Sc₃YAl₈ in P3m1, no. 156 by DFT-PBEsol -> calculated band gap 0.00 eV
YHBrI in P6₃mc, no. 186 by vdW-DF3-opt1 -> calculated band gap 3.03 eV
Bi₂Te₂SeS in P1̄, no. 2, in the Sb₂Te₂SeS lattice by HSE12 -> calculated band gap 0.00 eV
La2Rh2Sb in Immm by DFT-HSE06 -> calculated band gap 0.00 eV
Cs₃BS₂O in Pm, no. 6 by DD-r²SCANH -> calculated band gap 4.20 eV
NbNiCu₂ in P4mm, no. 99 by r²SCAN+rVV10 -> calculated band gap 0.00 eV
Al₃GaSb₂Bi₂ in Fmm2, no. 42, uniaxially strained by -1% along [010] by CAM-B3LYP+SOC -> calculated band gap 2.41 eV
MoOBr₂Cl₂ in P1, no. 1 by PBEsol+DMFT -> calculated band gap 0.85 eV